DFT results

r2SCAN gives alpha-gadolinium metaborate a F_vib including zero-point energy at 50 K of 112 meV atom⁻¹, a F_vib including zero-point energy at 100 K of 111 meV atom⁻¹, a F_vib including zero-point energy at 200 K of 105 meV atom⁻¹, a F_vib including zero-point energy at 298 K of 94 meV atom⁻¹, a F_vib including zero-point energy at 600 K of 31 meV atom⁻¹ and a F_vib including zero-point energy at 1000 K of -100 meV atom⁻¹.
r2SCAN predicts that O9Te2V2 in No. 43 has a static k value of 20.2.
HSE06 with spin–orbit coupling predicts that p-type conduction in CaCu6La4S10 in No. 2 has a largest ratio of power factor to scattering time at 300 K with a thermopower of at least 100 μV/K in magnitude of 6.1 ×10¹⁰ W/(m K² s).
r²SCAN and r²SCAN+rVV10 predicts that C12H8CdN2O4S in No. 113 has an ordinary index of refraction no (E ⊥ c) of 1.546 and a refractive index nc (E ∥ c) of 1.968.
r2SCAN gives H7LaMg2 in No. 92 (remark: without LO-TO splitting) a top zone-centre optical mode of 1321 cm-1.
r²SCAN+rVV10 predicts that CuPS4 in No. 15 (temp. 300 K) has a κL ∥ a (within one 100 nm grain) of 4.8 W/m·K, a b-axis κph within one 100 nm crystallite of 0.44 W/m·K and a c-axis lattice thermal conductivity of a single 100 nm grain of 0.60 W/m·K.
r²SCAN with spin–orbit coupling gives Cu2CrS4 in I-42m (remark: The undoped crystal's own electrons and holes change the coefficient by 10 μV/K or more up to 10¹⁹ per cm³ at 600 K and up to 10²⁰ at 900 K, and the second set's often at heavier doping and lower temperature too. Those values hang on the gap, and on giving electrons and holes the same relaxation time. r2SCAN usually makes a gap too narrow. HSE06 gives these bands a gap of 1.15 eV) an intrinsic Seebeck coefficient along the a axis at 300 K of 458 uV/K, an intrinsic Seebeck coefficient along the a axis at 600 K of 271 uV/K, an intrinsic Seebeck coefficient along the a axis at 900 K of 206 uV/K, a Seebeck tensor component Scc at 300 K without doping of -776 uV/K, a Seebeck tensor component Scc at 600 K without doping of -266 uV/K and a Seebeck tensor component Scc at 900 K without doping of -6 uV/K.
r²SCAN with spin–orbit coupling predicts that electrons in ZrS3 in Cmcm has a maximum PF/τ at 300 K of 6.1 ×10¹⁰ W/(m K² s), a maximum PF/τ at 600 K of 15 ×10¹⁰ W/(m K² s) and a maximum PF/τ at 900 K of 36 ×10¹⁰ W/(m K² s).
r2SCAN gives CaAl2P2 in P63/mmc a √⟨u²⟩ per Cartesian component for Ca at 0 K of 0.051 Å, a √⟨u²⟩ per Cartesian component for Al at 0 K of 0.053 Å and a √⟨u²⟩ per Cartesian component for P at 0 K of 0.050 Å.
r2SCAN gives filled skutterudite BaP12Ru4 an intraband plasma frequency Ωp of 1.7 eV, a vF,rms of 0.31 ×10⁶ m/s, a N_↑(EF) + N_↓(EF) of 0.19 per eV per atom, an electron–phonon coupling constant λ of 0.23, a λtr of 0.25 and a phonon energy ħω where cumulative λtr(ω) reaches λtr/2 of 32 meV.
r²SCAN with spin–orbit coupling predicts that n-type carriers in rocksalt strontium selenide in No. 225 has a 600 K Seebeck coefficient when doped to 1e+18 carriers per cubic centimeter of -581 uV/K, a 600 K Seebeck coefficient when doped to 1e+19 carriers per cubic centimeter of -383 uV/K, a 600 K Seebeck coefficient when doped to 1e+20 carriers per cubic centimeter of -194 uV/K and a 600 K Seebeck coefficient when doped to 1e+21 carriers per cubic centimeter of -59 uV/K.
HSE06 gives the Cu 2p3/2 core level of 3R beta-CuSCN in R3m a binding energy relative to the valence band maximum of 930.01 eV.
r2SCAN predicts that cubic pyrochlore scandium pyrogermanate has a directionally averaged high-frequency permittivity of 4.40.
r²SCAN+U and HSE06 predicts that Fe4La3O12Y in No. 6 has a static k value of 29.5.
r2SCAN predicts that K2B12H12 (potassium dodecahydrododecaborate) in No. 202 has a Fröhlich coupling constant α for electrons of 3.29, an Eb (electron polaron) of 69 meV, an electron effective mass including polaronic renormalisation of 1.1 m_e and an average ħω_LO of 20 meV.
In the lab, NiSi (Pnma) shows a resistivity of 14 μΩ cm and a resistivity of 20.3 μΩ cm (bulk material, depends strongly on preparation). r2SCAN gives NiSi in Pmmn a resistivity ρa at T = 300 K of 12 uOhm cm, a b-axis resistivity at 300 K of 11 uOhm cm and a ρc(300 K) of 7.1 uOhm cm.
r2SCAN gives AgAlO2 in P63/mmc an average on-site harmonic force constant for silver of 160 N/m, an average on-site harmonic force constant for aluminum of 307 N/m and an average on-site harmonic force constant for oxygen of 258 N/m.
r2SCAN predicts that AlAs2LiO7 in No. 5 has a formation energy from the elements of -1.98 eV per atom.
HSE06 with spin–orbit coupling gives electrons in Ca2MgAl2Si3O12 in P1 a maximum PF/τ at 300 K of 2.7 ×10¹⁰ W/(m K² s), a maximum PF/τ at 600 K of 7.6 ×10¹⁰ W/(m K² s) and a maximum PF/τ at 900 K of 14 ×10¹⁰ W/(m K² s).
HSE06 with spin–orbit coupling gives PtRb2Te2 in No. 71 an intrinsic electrical conductivity divided by the relaxation time at 900 K of 0.0011 ×10¹⁸ per Ω m s.
r2SCAN predicts that Ca6GeO8 in Fm-3m (at 300 K) has a frequency below which phonons contribute 50% of κL of 78 cm-1 and a frequency below which phonons contribute 90% of κL of 215 cm-1.
r2SCAN gives CsCl-type RhYb a phonon cut-off frequency ν_max of 149 cm-1, a phonon band centre of 108 cm-1, a TD derived from the average phonon frequency of 207 K, a largest phonon DOS gap of 0 cm-1, a vibrational energy at 0 K of 20.1 meV atom⁻¹ and an isochoric specific heat capacity (298 K) of 0.176 J/g·K.
r²SCAN+rVV10 predicts that Ba3PtSe2 in No. 71 has a F_vib including zero-point energy at 50 K of 15 meV atom⁻¹, a F_vib including zero-point energy at 100 K of 6 meV atom⁻¹, a F_vib including zero-point energy at 200 K of -26 meV atom⁻¹, a F_vib including zero-point energy at 298 K of -71 meV atom⁻¹, a F_vib including zero-point energy at 600 K of -252 meV atom⁻¹ and a F_vib including zero-point energy at 1000 K of -552 meV atom⁻¹.
r²SCAN+rVV10 predicts that Al3Bi5Br12 in No. 167 (remark: without LO-TO splitting) has a top zone-centre optical mode of 417 cm-1.
r²SCAN with spin–orbit coupling gives n-type carriers in Br3NbSe in No. 13 (remark: The undoped crystal's own electrons and holes change the coefficient by 10 μV/K or more up to 10¹⁹ per cm³ at 900 K, and the second set's often at heavier doping and lower temperature too. Those values hang on the gap, and on giving electrons and holes the same relaxation time. r2SCAN usually makes a gap too narrow. HSE06 gives these bands a gap of 1.68 eV) a maximum PF/τ at 300 K of 7.4 ×10¹⁰ W/(m K² s), a maximum PF/τ at 600 K of 11 ×10¹⁰ W/(m K² s) and a maximum PF/τ at 900 K of 12 ×10¹⁰ W/(m K² s).
r²SCAN+rVV10 predicts that LiNO3·3H2O in No. 63 (remark: has imaginary modes) has a frequency of the most unstable phonon mode of -157 cm-1, a phonon cut-off frequency ν_max of 3720 cm-1 and a highest LO phonon frequency at Γ of 3720 cm-1.
r²SCAN and r²SCAN+rVV10 gives SSeSn2 in No. 26 a clamped-ion dielectric permittivity ε(∞) of 13.9, an ionic permittivity of 16.1, a refr. index of 3.72, a n_max − n_min of 0.252, an optical reflectivity at photon energies below Eg of 0.332 and a high-frequency polarizability α∞ of 20.1 Å³ per formula unit.
r2SCAN predicts that Ba4Cu2O9Sc2 in No. 69 has a √⟨u²⟩ per Cartesian component for Ba at 298 K of 0.085 Å, a √⟨u²⟩ per Cartesian component for Cu at 298 K of 0.081 Å, a √⟨u²⟩ per Cartesian component for Sc at 298 K of 0.072 Å and a √⟨u²⟩ per Cartesian component for O at 298 K of 0.101 Å.
r2SCAN predicts that SiO2 (silicon dioxide) in No. 122 has a F_vib including zero-point energy at 50 K of 105 meV atom⁻¹, a F_vib including zero-point energy at 100 K of 104 meV atom⁻¹, a F_vib including zero-point energy at 200 K of 98 meV atom⁻¹, a F_vib including zero-point energy at 298 K of 86 meV atom⁻¹, a F_vib including zero-point energy at 600 K of 22 meV atom⁻¹ and a F_vib including zero-point energy at 1000 K of -112 meV atom⁻¹.
r2SCAN predicts that Ca2Si5N8 in Cc has an average linear TEC at T = 100 K of 0.6 ppm/K, an average linear TEC at T = 200 K of 1.6 ppm/K, an average linear TEC at T = 300 K of 2.5 ppm/K, an average linear TEC at T = 400 K of 3.3 ppm/K, an average linear TEC at T = 500 K of 3.8 ppm/K and an average linear TEC at T = 700 K of 4.3 ppm/K.
HSE06 with spin–orbit coupling gives p-type conduction in K3NO4 (potassium orthonitrate) in No. 62 (remark: The holes are so heavy that they may hop rather than move in bands, which the calculation assumes) a maximum PF/τ at 300 K of 7.7 ×10¹⁰ W/(m K² s), a maximum PF/τ at 600 K of 6.5 ×10¹⁰ W/(m K² s) and a maximum PF/τ at 900 K of 5.6 ×10¹⁰ W/(m K² s).
r²SCAN+rVV10 gives AcPaS4 in No. 123 a √⟨u²⟩ per Cartesian component for Ac at 0 K of 0.032 Å, a √⟨u²⟩ per Cartesian component for Pa at 0 K of 0.030 Å and a √⟨u²⟩ per Cartesian component for S at 0 K of 0.052 Å.